Computed values

At the ωB97M-V//ωB97X-D3(BJ) level, Rh(Me-amd)(CO) + GeH4 → RhH(Me-amd)(GeH3)(CO) (oxidative addition, gas phase) (Me-amd: N,N'-dimethylacetamidinate) (remark: this method missed its lab check on transition metals' reaction enthalpies) shows a ΔH of reaction at 298 K of -147.7 kJ/mol, a free enthalpy of reaction Δ_rG at 100 °C and 1 bar of -90.7 kJ/mol, a free enthalpy of reaction Δ_rG at 200 °C and 1 bar of -75.0 kJ/mol, a free enthalpy of reaction Δ_rG at 300 °C and 1 bar of -59.5 kJ/mol and a free enthalpy of reaction Δ_rG at 400 °C and 1 bar of -44.1 kJ/mol.
At the rev-vdW-DF2 on r2SCAN+rVV10 geometries level, the reaction Y-O + NH3 → Y-NH2 + H-O of one molecule with one Y-O bond in amorphous Y2Si2O7 (at one 2.39 Å bond picked for a low transition state, with the attacked Y bonded to 8 O, and the leaving O to 1 Si and 2 Y at angles of 92° and 112° to the bond) (remark: the same calculation in r2SCAN+rVV10 missed its lab check on reaction energies; a learned potential made the glass; other bonds change too; the search is unsure in glasses with a metal) shows a reaction energy ΔE referenced to the isolated molecule and the bare glass, negative if favorable of 0.27 eV.
At the r2SCAN+rVV10 with HSE06 band edges level, an As substitutional on S (As_S) in triclinic Ge4 S3 Se1 [P-1] (ordered alloy, 2i site 3-fold coordinated by Ge, average bond length 2.44 Å, elemental reservoirs) (remark: not checked against measurements) shows a formation energy (E_F = E_g/2) of 1.01 eV and a defect charge state q (E_F at midgap) of -1 e.
At the r2SCAN with a full core hole level, an O atom (neighbours In at 2.05 Å (which has 6 O), In at 2.05 Å (6 O), In at 2.11 Å (6 O)) in amorphous phase of In-Ga-Zn-O with 3:1:1 cation stoichiometry (quenched structure 7, no defects, broadening of 1 eV, energy axis shifted so the ZnO peak matches experiment) (remark: such values missed their lab check; a learned potential made the glass) shows a X-ray absorption onset E_onset at the O K edge (0.25 Mb criterion) of 531.33 eV, an absorption-weighted mean photon energy ⟨E⟩ at the O K edge from 528 to 548 eV of 538.42 eV, an oxygen K-edge absorption peak energy (1st of 3 peaks) of 532.9 eV, a photon energy of O K-edge absorption peak 2 of 3 of 535.2 eV and an O K-edge photoabsorption peak location (no. 3 of 3) of 538.2 eV.
At the PBEsol on r2SCAN+rVV10 geometries level, perovskite PbTiO3 ((111) film at 0% biaxial strain, space group Cm, pseudocubic axes a ≤ b ≤ c) (remark: not checked against measurements) shows a mean Born dynamical charge of lead in the a direction of 3.76 e, a mean Pb BEC along b of 3.76 e, a mean Z*_cc(Pb) of 3.50 e, a mean Born dynamical charge of titanium in the a direction of 6.25 e, a mean Ti BEC along b of 6.25 e and a mean Z*_cc(Ti) of 5.57 e.
At the HSE06-D3//r2SCAN+rVV10 level, pyridine adsorbed on AlN(10-10), with one NH2 on each top Al and one H on each top N (non-dissociative adsorption, θ = 1.08 nm⁻²) (remark: not checked against measurements) shows an adsorption energy (negative if bound) of -0.51 eV.
According to r2SCAN+rVV10, the band of the Mo-O stretch of O bonded to two Ga and Mo (mixed with the Ga-O stretch of O bonded to two Ga and Mo; skeletal bend at Ga bonded to five O; one mode per cell) at the reacting site after the step MoO2Cl2 → MoO2Cl* + Cl* on bare β-Ga2O3(010) (1.4 nm² cell) (remark: such values missed their lab check in r2SCAN+rVV10; other bonds also changed, which the equation doesn't show; the product may have lower forms) has a ν̃_harm of 669 cm-1.
According to DD-PBE0 on HSE06 geometries, the F-S pair (F_i–S_Si) in diamond cubic Si (charge 0, spin 1/2, about Cs symmetry, nucleus: Si with 1 S at 2.31 Å and 3 Si at 2.33 to 2.36 Å, with the most spin, mean of 2 alike) (remark: probably depends on the cell's size; sensitive to the k-mesh) has a Voronoi spin population of the atom of 0.063 electrons.
At the r2SCAN+rVV10//rev-vdW-DF2 level, the reaction Ti(CH3)(NH2)Cp2* → Ti(NH2)Cp2* + CH3* on N/Ti-terminated TiN(100) (remark: this method puts whole depositions too far uphill) shows a ΔE_rxn (species adsorbed separately) of -0.80 eV.
According to DFT (r2SCAN), boron at the [1-10] tilt Σ11 (113) symmetric coincidence-site-lattice grain boundary in FCC Ag (Γ = 1/0.70 atoms/nm²) (remark: this method missed its lab check) has a min E_seg vs. interstitial solute in bulk Ag (E_seg < 0: segregation favored) of -0.52 eV.
According to r2SCAN+rVV10, ML SnS2 atop polar ML CuBiP2S6 (√3×√3/1×1 supercell, twist angle 30°, polar layer strained to match, its polarization pointing toward SnS2, which is on its Cu side) (remark: not checked against measurements) has a binding energy between the layers of 16.33 meV/Å², an interlayer distance between facing atomic planes of 3.100 angstrom, an electrostatic potential difference (top vacuum minus bottom vacuum) of 0.295 V and a transferred electron density Δn from the polar layer to SnS2 of 1.33 ×10¹² cm⁻².
According to binary-encounter-Bethe (BEB) theory on G0W0 levels//ωB97X-D3(BJ), gaseous TaF3(NH2) (name: amidotrifluorotantalum) (remark: not checked against measurements) has a total electron-impact ionization cross section at 50 eV of 9.16 Å², a total electron-impact ionization cross section at 70 eV of 10.3 Å², a total electron-impact ionization cross section at 100 eV of 10.7 Å², a total electron-impact ionization cross section at 200 eV of 9.35 Å², a total electron-impact ionization cross section at 500 eV of 5.96 Å² and a total electron-impact ionization cross section at 1000 eV of 3.74 Å².
According to DFT (r2SCAN), diffusion of interstitial La in hexagonal GeO2 (path: the lowest for long-range travel along one line, charge +3) (remark: a rival form or path lies close; depends on the cell's size; not checked against measurements) has a migration barrier at a hydrostatic volumetric strain of -1.5% of 0.357 eV, a migration barrier at a hydrostatic volumetric strain of +1.5% of 0.372 eV, an activation energy for migration under -2% biaxial strain in the (001) plane of 0.378 eV, an activation energy for migration under +2% biaxial strain in the (001) plane of 0.332 eV, a lowest migration barrier over all orientations with uniaxial stress along [100] giving -1% strain of 0.405 eV and a lowest migration barrier over all orientations with uniaxial stress along [100] giving +1% strain of 0.305 eV.
At the PBE0-D3(BJ)//ωB97X-D3(BJ) level, the reactant complex (RC) for the ligand-exchange reaction Nb(CH3)3Cl2 + SiH3N(CH3)2 → Nb(N(CH3)2)(CH3)3Cl + SiH3Cl in the gas phase (spin-zero state) (remark: not checked against measurements) shows an enthalpy relative to the separated reactants at 298 K of -6.2 kJ/mol.
According to DFT (r2SCAN), a Sc substitutional on Y (Sc_Y) in cubic Y2O3 (lowest-energy configuration for each charge state) (remark: not checked against measurements) has a relaxation volume in charge state -1 with the Fermi level at the valence band maximum of -4.6 Å3 and a relaxation volume in charge state -1 with the Fermi level at the conduction band minimum of -9.0 Å3.
According to PBE0-D3(BJ)/SMD//B3LYP-D4, the rupture of the Ga–O linkage of Ga(OH)2(H2O)–OSi(OH)3 (a molecular model of gallium silicate) on reaction with HF in water (3 added explicit waters, c(etchant) = 1 mol/L, via initial addition of the new group to the metal) (remark: this method missed its lab check; includes the metal's uptake of water; the metal may hold too few waters; forms with a further bridge, which can be much lower, were left out) has a ΔG of the reactant complex vs. separated reactants (25 °C) of -19.1 kJ/mol, a G(TS1) − G(separated reactants) for Ga–F formation at 25 °C of 9.6 kJ/mol, a Gibbs free energy of the first intermediate (bond intact, new non-water ligand on the metal) relative to the separated reactants at 25 °C of -35.5 kJ/mol, a ΔG‡(TS2, H transfer) measured from the separated reactants at 25 °C of -4.0 kJ/mol, a Gibbs energy of the 2nd intermediate with respect to the infinitely separated reactants at 25 °C (bond retained, new group other than water coordinated to the metal) of -12.8 kJ/mol and a G(TS3, Ga-O breaking) − ΣG(isolated reactants) at 25 °C of 0.9 kJ/mol.
According to rev-vdW-DF2, the elementary step cyclo[CCH2CH2CHCHCH2CH2CH]* + O* -> cyclo[CCCH2CH2CHCHCH2CH2]* + OH* on the Ir(100) surface (remark: this method missed its lab check) has an activation energy relative to the separately adsorbed reactants of 0.31 eV.
At the DFT (r2SCAN) level, an H atom (of a hydroxyl; nearest O at 1.001 and 1.61 Å; its O has Ga at 1.89 Å (which has 5 O), Ga at 1.89 Å (4 O)) at interstitial H (charge -1; as a hydroxyl; nearest metals Ga at 2.4 Å, Ga at 2.5 Å, Ga at 2.5 Å, Ga at 2.6 Å and Zn at 2.6 Å) in a-Ga-Zn-O (cation ratio Ga:Zn = 5:1) (remark: such values missed their lab check, which had only other elements; a learned potential made the glass; metals trap two of the electrons; includes a lasting rearrangement of the glass) shows a nuclear quadrupole coupling constant C_Q of ²H of 0.185 MHz and an EFG tensor asymmetry of 0.17.
At the optB88-vdW//rev-vdW-DF2 level, the reaction 92/5 Ti5Si3(s) + Ti(N(CH3)2)4(g) → 69/5 Ti5Si4(s) + 12 TiH2(s) + 8 TiC(s) + 4 TiN(s) (remark: this method missed its lab check, putting depositions too far uphill) shows a reaction energy from total electronic energies of -30.04 eV, a reaction free energy ΔG(T = 200 °C, p_i = 1 bar for each gas) of -28.72 eV, a reaction free energy ΔG(T = 300 °C, p_i = 1 bar for each gas) of -28.04 eV and a reaction free energy ΔG(T = 400 °C, p_i = 1 bar for each gas) of -27.35 eV.
At the PBEsol ΔSCF on HSE06 geometries level, a Si atom (bonded to 1 O at 1.62 Å and 3 Si at 2.32 to 2.35 Å; bonded to the added O; 4.7 Å into the Si from the Si/SiO2 interface at the channel's upper face) at interstitial O (charge 0; 3.5 Å into the Si from the Si/SiO2 interface at the channel's upper face) in a stack of HfO2/SiO2 on Si(001) (remark: atoms' shifts narrowly missed their lab check; one small model of the interface; the frozen core made Si's shifts 12% too large in test molecules) shows a silicon 2p core-electron binding energy relative to its average inside the Si with the defect absent of 0.60 eV, a Si 2p core-level shift in the initial-state approximation, relative to the average for atoms inside the silicon in the absence of the defect of 0.30 eV and a Si 2p final-state shift, referenced to the mean peak position in the interior of the pristine Si of 0.30 eV.
According to transition-state theory on rev-vdW-DF2 with r2SCAN+rVV10's prefactor, a single O adatom on bare CoSi2(111), ending in a Si-Co-Si trilayer (remark: the same calculation in r2SCAN+rVV10 missed its lab check on barriers) has a surface-diffusion hop rate per path, lowest-barrier direction, 25 °C of 9500 s⁻¹, a surface-diffusion hop rate per path, lowest-barrier direction, 100 °C of 620000 s⁻¹, a surface-diffusion hop rate per path, lowest-barrier direction, 250 °C of 7.4e+07 s⁻¹ and a surface-diffusion hop rate per path, lowest-barrier direction, 400 °C of 1e+09 s⁻¹.
At the rev-vdW-DF2 level, the elementary reaction Al(CH3)3(ads) + ZrBr4(ads) → Al(CH3)3Br(ads) + ZrBr3(ads) on the Al-terminated (110) surface of ZrAl3 (D0_23) (remark: this method puts whole depositions too far uphill) shows a ΔE_rxn (species adsorbed separately) of 1.05 eV.
At the rev-vdW-DF2 on r2SCAN+rVV10 geometries level, one He atom in a-Ta3N5 (deepest energy well in a single cell, centered 2.37 Å from the closest atom of the undisturbed matrix, with a closest contact of 2.45 Å between He and N) (remark: not checked against measurements; a learned potential made the glass) shows a binding energy of the dissolved species in the host (free gas as zero, negative if bound) of 0.26 eV.
According to hybrid DFT (HSE06), nitrogen vacancy (V_N) in the vicinity of the Al2SiO5/GaN(0001) interface (depth 1.5 Å in GaN, interface 1 = Ga-polar (0001) GaN meeting Al2SiO5, 4 Ga nearest neighbours) (remark: one site in one model; the defect moves or rebonds away from this site; this method missed its lab check) has a +1/-1 CTL relative to the GaN VBM of 3.10 eV, a (+1/-1) charge transition level below the CBM of GaN of 0.11 eV, a +1/-1 CTL referenced to the VBM of amorphous Al2SiO5 of 3.89 eV and an E_C − E_t (+1/-1, a-Al2SiO5) of 1.83 eV.